crystal, symmetry, case, method, remark, ΔQ (+1/0) [amu^½ Å], largest atomic displacement between the +1 and 0 charge states [Å]
HfZrO4, Pc, "F on O's site next to interstitial H, on the O site with 1 Hf + 2 Zr neighbours at a mean 2.11 Å, net spin 1 μB at charge +1 and 0 μB at charge 0, in a metastable form at charge +1", HISS, one charge is never the lowest (negative U), 3.41, 0.55